First-principles data

crystal; space group; system; theory; remark; work function [eV]
hexagonal TaCu2(11-20) slab; P6/mmm; film 10.5 angstroms in thickness; PBEsol; -; 5.10
orthorhombic Zr2CuSi4(001) slab; Cmcm; film 7.3 angstroms in thickness; r²SCAN; -; 4.34
orthorhombic VSnS4(110) slab; Imma; film 9.8 angstroms in thickness; HSEsol; doubtful; 5.90
monoclinic Hf2Mo2C3(001) slab; C2/m; film 15.6 angstroms in thickness; vdW-DF3-opt2; -; 4.29
NbIr3; Pm-3m; (311) surface, 4.7 Å film; HSE06; -; 4.89
HfPtNiZn; I-4m2; (100) surface, 9.9 Å film; mBEEF; -; 4.36
SrCa2Zn2; -; (100) film, ≈9-Å-thick layer, indices in the ordered crystal's lattice basis; r²SCAN; -; 2.74
In4GaTe5; Immm; (100) surface, 8.6 Å film; r²SCAN; -; 4.53
W2GeSi3; P21/m; (100) surface, 9.1 Å film; HSE06; -; 4.55
rhombohedral LaYSeS(11-20) slab; R3m; film 4.0 angstroms in thickness; r2SCAN+SOC; -; 2.57
damiaoite (PtIn2); -; (311)-oriented surface, film 9.6 angstroms in thickness; HSE06; -; 4.36
U2PN2; P-3m1; (11-20) surface, 7.5 Å film; r²SCAN; doubtful; 2.97
Ta2Mo9; P-1; (100) surface, 15.5 Å film; HSE06; -; 4.08
tetragonal CaInAs(100) slab; P4/nmm; film 12.5 angstroms in thickness; HSE06; doubtful; 3.86
Ca3LaGe2; Pmc21; (110) surface, 12.7 Å film; HISS; -; 3.43
cubic LiLuNiGe(110) slab; F-43m; film 8.7 angstroms in thickness; LDA; -; 2.75
orthorhombic Y3Cu2(100) slab; Cmmm; film 6.6 angstroms in thickness; optB88-vdW; -; 2.70
cubic RhAsTe(001) slab; P2_13; film 9.2 angstroms in thickness; vdW-DF-cx; -; 4.74
hexagonal Hf6AgSb2(10-10) slab; P-62m; film 20.0 angstroms in thickness; HSE12s; -; 4.01
orthorhombic WPt2(001) slab; Cmcm; film 4.5 angstroms in thickness; WC; -; 5.21
trigonal Pu2TaRh9(0001) slab; P-3m1; film 13.6 angstroms in thickness; r²SCAN; -; 3.92
CoPt2Pd2; I4/mmm; (110) surface, 5.7 Å film; r²SCAN; -; 5.09
orthorhombic FeAl(001) slab; Imma; film 12.3 angstroms in thickness; r²SCAN; -; 4.44
CoPtSe4; -; neutral point defect V_Co in a sheet, 36-site supercell; r2SCAN+rVV10; -; 5.59
rhombohedral TaTe2; R3m; sheet, 3 layers thick; HSE06+D3(BJ); -; 5.10
ScBiSb2Se6; -; neutral point defect V_Sb (6-fold site) in a sheet, 20-site supercell; r2SCAN+rVV10; doubtful; 6.01
tetragonal ZrMo4(100) slab; I4/m; film 3.6 angstroms in thickness; SG4; -; 4.23
ZrTiSi4; Pmma; (100) surface, 7.2 Å film; r²SCAN; -; 4.37
CaY4Pt5; P4/mmm; (101) surface, 6.8 Å film; HSE06; -; 3.52
cubic EuPd3(111) slab; Pm-3m; film 4.7 angstroms in thickness; HSE06; -; 3.56
tetragonal RuPtNi2(110) slab; P4/mmm; film 7.4 angstroms in thickness; LDA; -; 5.49
CaPtAuAl2; P4/nmm; (100) surface, 4.3 Å film; HISS+SOC; -; 3.30